Calculations on an isolated pair of neutral Be and Sr atoms (lowest electronic state found, relative to the separate atoms) with scalar-relativistic CCSD(T) (remark: not checked against measurements) yield an E_int at R = 0.1 Å of 10497.7 eV, an E_int at R = 0.125 Å of 7257.7 eV, an E_int at R = 0.15 Å of 5244.7 eV, an E_int at R = 0.2 Å of 3028.8 eV, an E_int at R = 0.25 Å of 1948.6 eV and an E_int at R = 0.3 Å of 1349.7 eV.
Calculations on an isolated Sc⁰–Xe⁰ atom pair (lowest-lying state found, measured from the free-atom dissociation limit) with scalar-relativistic Hartree-Fock (remark: not checked against measurements) yield an E_int at R = 0.25 Å of 11484.8 eV, an E_int at R = 0.3 Å of 7401.5 eV, an E_int at R = 0.35 Å of 5006.6 eV, an E_int at R = 0.4 Å of 3531.0 eV, an E_int at R = 0.45 Å of 2577.8 eV and an E_int at R = 0.5 Å of 1921.5 eV.
Calculations on an isolated P⁰–Ir⁰ atom pair (lowest-lying state found, measured from the free-atom dissociation limit) with scalar-relativistic r²SCAN (remark: not checked against measurements) yield an E_int at R = 0.25 Å of 10679.4 eV, an E_int at R = 0.3 Å of 6821.4 eV, an E_int at R = 0.35 Å of 4577.1 eV, an E_int at R = 0.4 Å of 3178.4 eV, an E_int at R = 0.45 Å of 2250.9 eV and an E_int at R = 0.5 Å of 1622.1 eV.
Calculations on an isolated S⁰–Br⁰ atom pair (lowest-lying state found, measured from the free-atom dissociation limit) with scalar-relativistic r²SCAN (remark: not checked against measurements) yield an E_int at R = 0.5 Å of 1122.9 eV, an E_int at R = 0.6 Å of 623.2 eV, an E_int at R = 0.7 Å of 372.8 eV, an E_int at R = 0.8 Å of 238.9 eV, an E_int at R = 0.9 Å of 158.6 eV and an E_int at R = 1 Å of 105.5 eV.
Calculations on an isolated Cs⁰–Tl⁰ atom pair (lowest-lying state found, measured from the free-atom dissociation limit) with scalar-relativistic r²SCAN (remark: not checked against measurements) yield an E_int at R = 0.9 Å of 601.7 eV, an E_int at R = 1 Å of 382.8 eV and an E_int at R = 1.1 Å of 247.6 eV.
Calculations on an isolated Li⁰–Pb⁰ atom pair (lowest-lying state found, measured from the free-atom dissociation limit) with scalar-relativistic PBE0 (remark: not checked against measurements) yield an E_int at R = 0.4 Å of 796.8 eV, an E_int at R = 0.45 Å of 577.8 eV, an E_int at R = 0.5 Å of 429.6 eV and an E_int at R = 0.6 Å of 253.1 eV.
Calculations on an isolated Cr⁰–In⁰ atom pair (lowest-lying state found, measured from the free-atom dissociation limit) with scalar-relativistic LDA (remark: not checked against measurements) yield an E_int at R = 1.2 Å of 65.49 eV, an E_int at R = 1.3 Å of 43.01 eV, an E_int at R = 1.4 Å of 27.98 eV, an E_int at R = 1.5 Å of 18.18 eV, an E_int at R = 1.6 Å of 11.78 eV and an E_int at R = 1.8 Å of 4.464 eV.
With scalar-relativistic PBE0, we obtain for an isolated P⁰–Pd⁰ atom pair (lowest-lying state found, measured from the free-atom dissociation limit) (remark: not checked against measurements) an E_int at R = 0.6 Å of 727.5 eV, an E_int at R = 0.7 Å of 442.8 eV, an E_int at R = 0.8 Å of 275.3 eV, an E_int at R = 0.9 Å of 166.1 eV, an E_int at R = 1 Å of 99.48 eV and an E_int at R = 1.1 Å of 59.91 eV.